compound & system & functional & remark & result \\
\hline
surface reaction Mo(CH$_2$CHCH$_2$)_ads → Mo(CH$_2$CCH$_2$)_ads + H_ads on single-crystal Mo(111) & - & optB88-vdW//rev-vdW-DF2 & the same calculation in rev-vdW-DF2 missed its lab check & activation barrier from the adsorbed reactant 0.85 eV \\
reaction H2* → 2 H* on Ru(0001) precovered with 2.5 chd per nm² & 1.59 nm² cell, chd: 1,3-cyclohexadiene & rev-vdW-DF2 & this method missed its lab check on clean surfaces' barriers; an adsorbed state may be short-lived & activation barrier from the adsorbed reactant 0.00 eV \\
the reaction Ir(CH2CHCH2)(CO)2* → Ir(CO)2* + CH2CHCH2* on Al/Ir-terminated IrAl(110) & - & r2SCAN+rVV10//rev-vdW-DF2 & the same calculation in rev-vdW-DF2 missed its lab check & activation barrier from the adsorbed reactant 1.05 eV \\
cyclo[CCCH$_2$CH$_2$CHCHCH$_2$CH]* → cyclo[CCCH$_2$CH$_2$CCHCH$_2$CH]* + H* on Rh(211) & - & rev-vdW-DF2 & this method missed its lab check & activation barrier from the adsorbed reactant 0.77 eV \\
cyclo[CCCH$_2$CH$_2$CCHCH$_2$CH$_2$]* → cyclo[CCCH$_2$CH$_2$CHCCH$_2$CH]* + H* on Ir(211) & - & RPBE//rev-vdW-DF2 & - & activation barrier from the adsorbed reactant 0.87 eV \\
Cl atom transfer from adsorbed Si$_2$Cl$_6$ to the Si-terminated C54-TiSi$_2$(111) surface, leaving SiCl$_2$SiCl$_3$* & - & rev-vdW-DF2 & this method missed its lab check & activation barrier from the adsorbed reactant 0.41 eV; energy of the transition state relative to the gas-phase reactant -0.08 eV \\